formula  case  theory  remark  ¹⁷O quadrupolar coupling constant C_Q [MHz]
non-crystalline In–Ga–Zn oxide with [In]:[Ga]:[Zn] = 1:3:6  O atom (bonded to 1 Ga and 2 Zn; 3.43 Å from the defect) at interstitial H (charge -1; as a hydroxyl; nearest metals Zn at 2.5 Å, Zn at 2.5 Å, Zn at 2.6 Å, Zn at 2.8 Å and Zn at 3.0 Å)  HSE06 on r2SCAN geometries  such values missed their lab check; a learned potential made the glass; it may ionize in a larger cell; metals trap two of the electrons, and in HSE06 such forms are almost never as stable as charge +1  5.74